Q: What does r2SCAN+rVV10 give for the reaction O-Sn(iPr)(NMe2)2* + H2O → O-Sn(iPr)(NMe2)(OH)* + HNMe2 (co-reactant's ligand exchange; following O-H* + Sn(iPr)(NMe2)3 → O-Sn(iPr)(NMe2)2* + HNMe2; the grafted Sn is bonded to one O of the surface) on hydroxylated rutile SnO2(110) with terminal OH at 4.7 nm⁻² and bridging OH at 4.7 nm⁻² (1.29 nm² slab cell) (remark: other bonds change too; sensitive to the slab's thickness)?
A: The r(Sn-O), bond formed, in the product geometry is 1.96 Å.